{"compound": "(0001)-oriented wurtzite Al0.67Sc0.33N between shorted (110)-oriented molybdenum electrodes", "system": "8 cation planes thick, ordered alloy with zigzag chains of the rarer cation, bcc Mo strained to fit the film, abrupt single-domain model, at the interface that the polarization points toward", "method": "r2SCAN+rVV10", "remark": "not checked against measurements", "area-normalised count of contacts from film scandium to electrode molybdenum [per nm²]": 15.7, "d_min(Sc_film–Mo_electrode) [Å]": 2.79, "average Sc(film)–Mo(electrode) contact distance [Å]": 3.44}
{"compound": "(0001)-oriented wurtzite Al0.86Sc0.14N between shorted (111)-oriented molybdenum electrodes", "system": "8 cation planes thick, ordered alloy with zigzag chains of the rarer cation, bcc Mo strained to fit the film, abrupt single-domain model, at the interface that the polarization points toward", "method": "r2SCAN+rVV10", "remark": "not checked against measurements; the electrode is strained by up to 5.8%", "area-normalised count of contacts from film scandium to electrode molybdenum [per nm²]": 11.5, "d_min(Sc_film–Mo_electrode) [Å]": 2.88, "average Sc(film)–Mo(electrode) contact distance [Å]": 3.27}